When RhSn2 (Fm-3m) is calculated with r2SCAN+rVV10, the electronic DOS in a window of about ±0.2 eV centered on the Fermi energy is 0.357 states/eV per atom and the mean magnitude of the group velocity on the Fermi surface is 9.018 10⁵ m/s.
When BaCa3Zn2 (P4mm) (same cell size and shape as BaSr3Zn2) is calculated with HSE06, the min. optical phonon freq. at Γ (imag. as negative) is 32.83 cm^-1.
When K2AuAgS2 (C2/m) is calculated with r2SCAN+D3(BJ), the static dielectric constant is 10.
When Fr2Ga2Bi2O (C2/m) is calculated with PBEsol, the min. optical phonon freq. at Γ (imag. as negative) is 37.90 cm^-1.
We ran LAK on AlN (R3m) (remark: doubtful: it includes the strain energy of another functional's geometry) and found that its formation energy per atom is -1.6 eV/atom. Experimentally, AlN (P63mc) has a formation enthalpy of -76.5 kcal/mol (298 K).
When K2NiF4-type Ca2SiO4 (+2% (100) biaxial strain) is calculated with PBE0, the min. optical phonon freq. at Γ (imag. as negative) is 186.8 cm^-1.
When InPS2Se2 (C2) is calculated with N12, the mean clamped-ion dielectric constant is 6.010 and the n_avg (long-wavelength limit, mean over directions) is 2.451.
We ran PET-OMAD-S (machine-learned potential) on ZrNb3CN3 (Amm2) and found that its polycrystalline shear modulus in the Voigt-Reuss-Hill approximation is 143.4 GPa, its E_VRH is 364.7 GPa, its ν (Hill average) is 0.271, its polycrystalline P-wave velocity is 7.559 km/s, its speed of sound (shear waves, polycrystal) is 4.236 km/s and its Debye temperature ΘD from the average sound velocity is 631.0 K.
When ZrPtGe (P-62m) (same cell size and shape as ZrNiGe) is calculated with HISS+SOC, the computed electronic band gap is 0.0 eV.
When CsIrSe2 (R3m) is calculated with SevenNet-l3i5 (machine-learned potential), the formation energy per atom is -0.5 eV/atom.
We ran rMS-RPBEl on TaAsO5 (P4/nmm) (on the lattice of TaPO5) and found that its computed Eg (direct) is 4.926 eV.
When AgCu2InS4 (I-42m) is calculated with PBEsol+DMFT, the largest persistent d-electron local moment in the paramagnet is 0.032 μB, the maximum equal-time d-shell moment is 0.460 μB and the quasiparticle mass enhancement is 1.014.
When Cd2Hg3Zn3Se8 (P3m1) is calculated with r²SCAN, the mass per unit volume is 6.425 g/cm³, the mean nearest-neighbor separation is 2.548 angstrom, the cell parameter a is 4.206 angstrom, the c-axis length is 27.91 angstrom and the average distance from the Se site to its 4 nearest neighbors is 2.593 angstrom.
We ran LDA on SnCdSeTe (Pmn2_1) (same cell size and shape as SnGeSeTe) (remark: without LO-TO splitting) and found that its highest Γ-point phonon frequency is 205 cm^-1.
We ran PBEsol on In3Al2GaSb6 (P31m) (-0.75% (0001) biaxial strain) and found that its cell volume per atom is 31 Å³ per atom.
When Sr2BiTaO6 (Fm-3m) is calculated with PBEsol+U, the min. optical phonon freq. at Γ (imag. as negative) is -206.3 cm^-1.